Computed values

Formula  Symmetry  Case  Functional  Remark  Result  expt.
tetragonal PtAgGa4  P4/mmm, no. 123  -  SevenNet-l3i5 (machine-learned potential)  -  lowest optical phonon at the zone centre (negative if imaginary) 12.64 cm⁻¹  -
hexagonal Cu2CdSn  P-6m2, no. 187  +1.2% (11-20) biaxial strain  DFT (PBE)  -  density of states within about 0.2 eV of the Fermi level 0.464 states/eV per atom; mean Fermi velocity 9.489 10⁵ m/s; mean in-plane stress, positive in tension 0.568 GPa  -
cubic AlSb  -  +2.4% (111) biaxial strain  PBE+D3(BJ)  -  hole mass (harmonic mean over directions) 0.165 m_e; energy relative to the unstrained cell 12.21 meV/atom; mean in-plane stress, positive in tension 2.655 GPa  unstrained AlSb (F-43m): hole mass 0.4 m_e (mean value)
monoclinic Na2NiVO4  C2/m, no. 12  -  SevenNet-0 (machine-learned potential)  -  volume 10.6 Å³ per atom  -
rhombohedral ZrAl  R-3m, no. 166  at the lattice parameters of TiAl  DFT (PBE)  -  mean distance to the nearest neighbour 2.867 Å; mean distance from the Zr site to its 12 nearest neighbours 2.875 Å  -
orthorhombic PdSeS  Pca2_1, no. 29  (001) in-plane biaxial strain of +2%, no out-of-plane cell relaxation  DFT (PBE)  doubtful  density of states within about 0.4 eV of the Fermi level 0.235 states/eV per atom  -
cubic Se  Pm-3m, no. 221  -  DFT (PBE)  doubtful: it includes the strain energy of another functional's geometry  energy relative to the P3221 structure 163.5 meV/atom  -
Ge5Si3  P3m1  -  PBE0  doubtful: the step to a band edge, which was taken from another method's bands, may not hold here  computed smallest direct gap 1.580 eV  -
MnFe2Pd  Pmmm  on the lattice of MnFe2Ni  DFT (PBE)  doubtful  net magnetic moment 0.56 μB per atom  -
trigonal SrCd2As2  P-3m1, no. 164  -  DFT-LDA  without LO-TO splitting  highest zone-center phonon frequency 183 cm⁻¹  -
monoclinic ordered Cd0.75Zn0.25S0.5Se0.5  Pm, no. 6  -  HSE06@PBE  -  computed band gap 1.79 eV  -
ScZr2C3  I4/mmm  -  DFT-LDA  -  lattice constant a 3.264 Å; lattice constant c 13.84 Å; density 5.935 g/cm³; mean distance to the nearest neighbour 2.299 Å; shortest distance from Zr to its first shell of neighbours 2.290 Å; longest distance from Zr to its first shell of neighbours 2.316 Å  -